Simulation summary

formula & system & theory & remark & ¹⁷O C_Q [MHz] \\
\hline
low-density amorphous InGaZnO$_4$ (4.75 g/cm³) & O atom (bonded to 1 In and 3 Zn; 3.64 Å from the defect) at interstitial H (charge -1; as a hydroxyl; nearest metals Ga at 2.4 Å, Zn at 2.6 Å, In at 2.8 Å, Zn at 3.3 Å and Zn at 3.4 Å) & HSE06 on r²SCAN geometries & such values missed their lab check; a learned potential made the glass; metals trap two of the electrons, and in HSE06 such forms are almost never as stable as charge +1; includes a lasting rearrangement of the glass; the sign means little, as η is near 1 & -2.86 \\